With r2SCAN, we obtain for the (001) face of In2SnO5 [Cmcm] (5.2 Å film) a calculated band gap of 1.3 eV.
Calculations on the (010) face of TaSn2 [Fddd] (4.9 Å film) with HSE06 yield a calculated band gap of 0.0 eV.
With HSE06, we obtain for a neutral Mg-on-Zn antisite (site 3 of 5) in MgZn5S5Se [Cm] (36-atom cell) a calculated widest gap near the Fermi level of 3.197 eV and a calculated gap between filled and empty levels of 3.197 eV.
Calculations on neutral antisite Hf on the Ni sublattice in HfZrNi4 [F-43m] (24-atom cell) with r2SCAN yield a density of states within about 0.4 eV of the Fermi level of 0.808 states/eV per atom.
Calculations on the (001) face of Ti3Cu2O [P4132] (5.0 Å film) with PBEsol+DMFT yield a largest lasting moment of a d shell in the paramagnet of 0.611 μB, a largest instantaneous moment of a d shell of 1.717 μB and a mass enhancement of the quasiparticles of 1.439.
With PBEsol, we obtain for a neutral La self-interstitial in La2Rh2Au [P4/mbm] (30-atom cell) a density of states within about 0.4 eV of the Fermi level of 0.625 states/eV per atom.
With r2SCAN+D3(BJ), we obtain for Ta2ZnBr5Cl [Cm] (remark: doubtful: the average over energy may be far from the value at the Fermi level itself, and can even change the other way) a density of states within about 0.4 eV of the Fermi level of 0.428 states/eV per atom.
Calculations on Y3Zn2Ag [P-3m1] with r2SCAN yield a volume of 23 Å³/atom.
With HSE06, we obtain for the (001) face of CrPdAs [Pnma] (7.5 Å film) (remark: doubtful: it includes the strain energy of another functional's geometry) a surface energy of 1.2 J/m2.
Calculations on AlGaP2Te4Se4 [P1] with WC (remark: doubtful: it relaxed to a cell whose proportions differ from the given one's by over 8%) yield a hole mass (harmonic mean over directions) of 0.307 m_e and an energy of mixing from AlPTe2Se2 and GaPTe2Se2 in the P1 structure of -0.006 meV/atom.
Calculations on the (100) surface of BaS3 [Aea2] (13.7 Å film) with r2SCAN yield an ionization energy of 4.5 eV.
With r2SCAN+rVV10, we obtain for Mn incorporated on the Co sublattice in HfCo2Al5 [I4/mmm] (1 in 8) (remark: doubtful: it includes the strain energy of another functional's geometry) a substitution energy of 0.5 eV.
With r2SCAN+rVV10, we obtain for HfZrWTiTe8 [C2] a density of 7.439 g/cm³, a mean distance to the nearest neighbour of 2.789 Å, a lattice constant a of 13.52 Å, a lattice constant b of 7.631 Å, a lattice constant c of 6.587 Å and a β of the conventional cell of 90.22 °.
With HSE06, we obtain for MgPb2SSe2 [Imm2] a calculated band gap of 1.0 eV.
With PBEsol, we obtain for RbMgCrF6 [P312] (remark: doubtful) a calculated widest gap near the Fermi level of 3.285 eV.
With r2SCAN, we obtain for Pt5InGe [P4/mmm] a density of states within about 0.4 eV of the Fermi level of 0.426 states/eV per atom.